1. SiO2 with an amorphous structure, one Kr atom, in the ring of 8 Si and 8 O forming one cell's limiting constriction, whose centre lies 2.05 Å from the nearest atom of the undistorted network, shortest contact 2.69 Å for Kr···O: transition-state theory on r2SCAN+rVV10 (remark: not checked against measurements; a learned potential made the glass; may hold only below about 10^5 Pa; uncertain by an order of magnitude or more) base-10 logarithm of the gas permeability of that cell in mol/(m·s·Pa) at 25 °C in the dilute limit -42.1